[PBE+D3(BJ)] Mo2 Nb1 S8 W1 (Pmm2): electronic DOS in a window of about ±0.4 eV centered on the Fermi energy = 0.227 states/eV per atom